{"formula": "HfMnAs2", "sg": "P-3m1, No. 164", "case": "point defect P_As (next to 6 Hf), 6.25% P", "xc": "mBEEF", "density of states within about 0.4 eV of the Fermi level [states/eV per atom]": 0.352, "spin polarisation near the Fermi level [%]": -6.80, "net spin moment of the cell [μB]": 30.27, "largest spin moment on one atom [μB]": 3.776}
{"formula": "GeSi11", "sg": "R3, No. 146", "case": "point defect In_Ge, 1 in 4", "xc": "HSE06 hybrid DFT", "calculated widest gap near the Fermi level [eV]": 0.814, "calculated gap between filled and empty levels [eV]": 0.000}
{"formula": "YSe2", "sg": "P-1, No. 2", "xc": "r2SCAN meta-GGA", "shear modulus (Hill average) [GPa]": 26.06, "Young's modulus (Hill average) [GPa]": 68.69, "Poisson's ratio (Hill average)": 0.318, "longitudinal speed of sound in a polycrystal [km/s]": 4.358, "transverse speed of sound in a polycrystal [km/s]": 2.253, "elastic Debye temperature [K]": 251.5}
{"formula": "CuAgF6", "sg": "P312, No. 149", "case": "neutral point defect O_i, 24-atom cell", "xc": "r²SCAN+D4", "net spin moment of the cell [μB]": 0.000, "largest spin moment on one atom [μB]": 1.053}
{"formula": "CdRb2Ge", "sg": "Cmcm, No. 63", "case": "point defect Sn_Ge, 1 in 8", "xc": "HSE06 hybrid DFT", "substitution energy [eV]": -0.4}
{"formula": "Sn2MgAs2", "case": "(11-20)-oriented slab, about 8 Å thick (on the ordered crystal's own axes), with Zn for the outermost Sn", "xc": "r2SCAN meta-GGA", "ionization potential [eV]": 4.8}
{"formula": "Zn2CuP2O8", "sg": "P-1, No. 2", "case": "point defect Mg_Zn, 1 in 4", "xc": "GGA-PBEsol", "lattice constant a [Å]": 4.853, "lattice constant b [Å]": 5.235, "lattice constant c [Å]": 6.478, "mean distance from the doped site to its 5 nearest neighbours [Å]": 2.039, "change in volume per atom [%]": 0.028}
{"formula": "Ag5IrSc6", "sg": "C2/m, No. 12", "case": "neutral point defect V_Ag (site 1 of 3), 36-atom cell", "xc": "optPBE-vdW", "density of states within about 0.4 eV of the Fermi level [states/eV per atom]": 0.895}